{"compound": "amorphous SiO₂ surface bearing 4.1 OH groups per nm²", "system": "TaCl5 adsorbed, 1.45 nm² cell", "method": "transition-state theory on HSE06-D3(BJ)//r²SCAN+rVV10", "remark": "not checked against measurements; one patch of a glass that a learned potential made; the slab has a lower form", "Arrhenius activation energy of molecular desorption at 250 °C [eV]": 1.14, "decadic logarithm of the molecular desorption rate constant in s⁻¹ at 150 °C": 4.1, "decadic logarithm of the molecular desorption rate constant in s⁻¹ at 250 °C": 6.7, "decadic logarithm of the molecular desorption rate constant in s⁻¹ at 350 °C": 8.4, "decadic logarithm of the molecular desorption rate constant in s⁻¹ at 450 °C": 9.7}